According to PBE, Ca$_{2}$FeSbO$_{6}$ [P2$_{1}$/m] (remark: not the ground state) has a shortest Fe–neighbor distance in the first coordination shell of 1.996 Å and a first-shell Fe bond distance (max.) of 2.113 Å.

At the PBE level, KFeTe2 [C2/c] shows a shortest Fe–neighbor distance in the first coordination shell of 2.541 Å and a first-shell Fe bond distance (max.) of 2.555 Å.

According to PBE, Fe$_{6}$Co$_{2}$PtNi$_{3}$ [Pm] has a shortest Fe–neighbor distance in the first coordination shell of 2.470 Å and a first-shell Fe bond distance (max.) of 2.710 Å.

According to PBEsol, Co$_{2}$PdFe [P2$_{1}$/m] has a shortest Fe–neighbor distance in the first coordination shell of 2.429 Å and a first-shell Fe bond distance (max.) of 2.672 Å.

According to PBEsol, MnFe$_{3}$Co$_{4}$ [Cm] has a shortest Fe–neighbor distance in the first coordination shell of 2.396 Å and a first-shell Fe bond distance (max.) of 2.441 Å.

According to rev-vdW-DF2, FeBN$_{2}$ [P$\bar{3}$m1] (at 8 GPa) (remark: doubtful) has a shortest Fe–neighbor distance in the first coordination shell of 1.745 Å and a first-shell Fe bond distance (max.) of 1.745 Å.

At the PBEsol level, ferberite (ferrous tungstate) shows a shortest Fe–neighbor distance in the first coordination shell of 2.045 Å and a first-shell Fe bond distance (max.) of 2.065 Å.

According to PBE, FeCoNi [P2/m] has a shortest Fe–neighbor distance in the first coordination shell of 2.479 Å and a first-shell Fe bond distance (max.) of 2.576 Å.

At the PBEsol level, Mn5Fe5B4Si2 [Cm] shows a shortest Fe–neighbor distance in the first coordination shell of 2.110 Å and a first-shell Fe bond distance (max.) of 2.530 Å.

According to PBEsol, AgPd2FeO4 [C2/m] has a shortest Fe–neighbor distance in the first coordination shell of 1.888 Å and a first-shell Fe bond distance (max.) of 1.891 Å.

At the PBEsol level, FeOsBi$_{2}$I$_{2}$ [P2/m] shows a shortest Fe–neighbor distance in the first coordination shell of 2.537 Å and a first-shell Fe bond distance (max.) of 2.675 Å.

According to PBEsol, Rb$_{4}$AgFeF$_{8}$ [C2/m] (remark: not the ground state; doubtful) has a shortest Fe–neighbor distance in the first coordination shell of 1.908 Å.